crystal	system	method	d_min(C_molecule–W_surface) [angstrom]	height of the precursor's Hf relative to the undisturbed layer's topmost non-H atom [angstrom]	net Bader charge of the adsorbed molecule [e]
W (110), bare	bis(cyclopentadienyl)dimethylhafnium adsorbed on a full inhibitor layer of acetylacetone (enol) (bound by Hacac → C5H7O2* + ½ H2; 2.7 per nm²), less one molecule per cell,, 1.48 nm² of surface per supercell	r2SCAN+rVV10	2.21	1.0	-1.11